First-principles data

Compound; Symmetry; Method; Calculated energy gap [eV]
tetragonal ordered LaIn0.2Al0.8; P4/mmm; DFT (r2SCAN); 0.00